{"formula": "amorphous InGaZnO₄ quenched at 270 K/ps", "case": "24 Ga atoms, pristine structure from quench run 4", "xc": "DFT-r2SCAN", "remark": "not checked against measurements; a learned potential made the glass", "mean initial-state Ga 1s BE shift of the 12 atoms with 4 O nearest neighbors (vs. the overall Ga mean) [eV]": 0.00, "mean initial-state Ga 1s BE shift of the 11 atoms with 5 O nearest neighbors (vs. the overall Ga mean) [eV]": 0.01}
{"formula": "HfCp(NMe2)3 adsorbed on Si(100)-(2×1), with one Cl on each dimer atom", "case": "coverage 0.85 per nm², intact", "xc": "r²SCAN+rVV10", "remark": "not checked against measurements; the gap nearly closes, so it's sensitive to the cell and method", "binding energy to the surface (negative if bound) [eV]": -0.62}
{"formula": "beta-silicon nitride", "case": "P_N, charge -1, spin 1/2, on the N site with 3 Si at a mean 1.74 Å, about C1 symmetry, nucleus: Si with 4 N at 1.70 to 1.74 Å, 3.19 Å from the atom with the most spin", "xc": "r²SCAN on HSE06 geometries", "remark": "this charge is never the stable one; the isotropic part lacks core polarization", "²⁹Si a_iso [MHz]": -128, "anisotropic ²⁹Si hyperfine constant b (A∥ = a + 2b) [MHz]": -6.99}
{"formula": "Te-doped rutile TiO₂ (2 Te replacing Ti in 8 formula units)", "case": "space group Cm, single quasi-random configuration, relaxed stress-free cell", "xc": "r²SCAN+rVV10", "remark": "not checked against measurements", "VBM O fraction": 0.61, "VBM Te fraction": 0.22, "VBM Ti fraction": 0.17, "normalized projection of the CBM onto Ti atoms": 0.96}
{"formula": "α-AlF₃(011̄2) at its fivefold-coordinated site", "case": "reaction Al* + 3 F* + 3 Hhfac(g) → Al vacancy + Al(hfac)3(g) + 3 HF(g) at a top Al atom (originally bonded to 5 F), 1.92 nm² slab cell", "xc": "HSE06-D3(BJ)//r²SCAN+rVV10", "remark": "r2SCAN+rVV10 missed its lab check on which materials etch", "overall ΔE per removed atom [eV]": 3.77}
{"formula": "AlH(CH₃)₂I* + ScI₂* → Al(CH₃)₂I* + ScHI₂* step on the (111) surface of Al₃Sc with mixed Al/Sc termination", "xc": "harmonic transition-state theory on optB88-vdW//rev-vdW-DF2", "remark": "the same calculation in rev-vdW-DF2 missed its lab check on barriers; the barrier may be too low, as DFT didn't follow the whole path", "log10(k_rev/s⁻¹) at 300 °C, per site at unit coverages": 11.6}
{"formula": "titanium-doped Hf₀.₅Zr₀.₅O₂ in the polar Pca2_1 phase, Ti on 12.5% of cation sites", "case": "fully relaxed, one Hf₁₄Zr₁₄Ti₄O₆₄ SQS, uniform shift-across (SA) switching path through Pbcm, O passing through the cation planes", "xc": "DFT-r2SCAN", "remark": "not checked against measurements", "polarization reversal barrier [meV per formula unit]": 131.9, "relative energy of the reversed state (initial state = 0, dopants not redistributed) [meV per formula unit]": 1.3, "spontaneous polarisation along c, taken as half the switched charge [μC/cm2]": 73.4}
{"formula": "amorphous oxide of In and Ga in the atomic ratio 2:1", "case": "Ga atom (bonded to 4 O; 3.29 Å from the defect) at interstitial H (charge -1; as H on metal; nearest metals Ga at 1.8 Å, In at 1.8 Å, In at 2.9 Å, Ga at 3.0 Å and Ga at 3.3 Å)", "xc": "DFT-r2SCAN", "remark": "not checked against measurements; a learned potential made the glass; usually not the lowest form at this charge; without the cell's charged background, about 0.2 eV higher per unit of positive charge; with the core hole its sign may differ", "initial-state Ga 1s binding energy relative to the average for gallium in the defect-free film [eV]": -0.11, "initial-state Ga 1s core-level binding energy shift relative to the same atom in the defect-free structure [eV]": -0.01}
{"formula": "acetylacetone (enol) adsorbed on bare monoclinic WO3(001)", "case": "non-dissociative adsorption, θ = 0.92 nm⁻²", "xc": "ωB97M-V//r²SCAN+rVV10", "binding energy to the surface (negative if bound) [eV]": -1.42}
{"formula": "surface reaction CH₂CNHCH₂_ads → CH₂CNHCH_ads + H_ads on single-crystal Ru(0001)", "xc": "optB88-vdW//rev-vdW-DF2", "remark": "not checked against measurements", "energy of reaction with all species adsorbed separately [eV]": -0.02}
{"formula": "gas-phase dissociative electron attachment e⁻ + GeCl2(OMe) → GeCl2 + OCH3⁻", "xc": "B2GP-PLYP-D3(BJ)//ωB97X-D3(BJ)", "remark": "not checked against measurements", "0 K thermochemical limit for the reaction [eV]": 0.25}
{"formula": "amorphous multicomponent oxide with In, Ga and Zn cations in a mole ratio of 2:1:3", "case": "O atom (bonded to 2 In, 1 Ga and 1 Zn; 3.87 Å from the defect) at interstitial H (charge -1; as a hydroxyl; nearest metals Zn at 2.4 Å, Zn at 2.5 Å, In at 2.6 Å, In at 2.6 Å and In at 2.7 Å)", "xc": "DFT-r2SCAN", "remark": "not checked against measurements; a learned potential made the glass; metals trap two of the electrons, and in HSE06 such forms are almost never as stable as charge +1; includes a lasting rearrangement of the glass; without the cell's charged background, about 0.2 eV higher per unit of positive charge; with the core hole its sign may differ", "initial-state O 1s binding energy relative to the average for oxygen in the defect-free film [eV]": 0.74, "initial-state O 1s core-level binding energy shift relative to the same atom in the defect-free structure [eV]": -0.04}
{"formula": "SnI₄ on α-cristobalite SiO₂(101) with 4.9 single silanols per nm²", "case": "non-dissociative adsorption, θ = 0.61 nm⁻²", "xc": "r²SCAN+rVV10", "shortest O-H···I hydrogen bond length, from surface H to acceptor I [Å]": 2.71, "largest I-Sn bond length change upon adsorption [Å]": 0.028}
{"formula": "amorphous oxide of In and Ga in the atomic ratio 3:1", "case": "O atom (bonded to 4 In; 2.70 Å from the defect) at an O vacancy holding two H (charge +2; as one H on metal and a hydroxyl; the missing O was bonded to 1 In and 2 Ga; nearest metals In at 1.8 Å, Ga at 1.8 Å, Ga at 2.7 Å, Ga at 2.9 Å and Ga at 3.5 Å)", "xc": "LAK on r²SCAN geometries", "remark": "such values missed their lab check; a learned potential made the glass", "C_Q(¹⁷O) [MHz]": 1.46}
{"formula": "anatase TiO2 with 1 Si for Ti in 8 formula units", "case": "(101) film at +2% biaxial strain, space group Cm, the ideal anatase cell's axes", "xc": "DFT-PBEsol", "remark": "not checked against measurements", "unit-cell dimension a [Å]": 3.684, "unit-cell edge length b [Å]": 3.803, "lattice parameter c [Å]": 9.622, "V/f.u. [Å³]": 33.69, "maximum absolute deviation of the lattice angles α, β, γ from 90° [deg]": 1.6}
{"formula": "gas-phase ligand exchange MoH2Cp2 + Al(CH3)2Cl → MoHCp2Cl + AlH(CH3)2", "xc": "transition-state theory with Eckart tunneling on ωB97M-V//ωB97X-D3(BJ)", "remark": "not checked against measurements", "log10(k_∞/cm³ molecule⁻¹ s⁻¹) at 100 °C": -28.9, "log10(k_∞/cm³ molecule⁻¹ s⁻¹) at 200 °C": -26.1, "log10(k_∞/cm³ molecule⁻¹ s⁻¹) at 300 °C": -24.3, "log10(k_∞/cm³ molecule⁻¹ s⁻¹) at 400 °C": -22.9}